## Mn_Ru substitution at the Σ3 (112)[1-10] STGB in CsCl-type RuAl, 4.59 solute atoms per nm²
r2SCAN + Landauer transport results
remark: this method missed its lab check on pure metals' clean boundaries; the solute changed the boundary's structure; what a magnetic solute adds depends strongly on the functional; may not be converged
RA_↑: 2.72 fΩ m²
specific resistance of the spin-down channel: 3.54 fΩ m²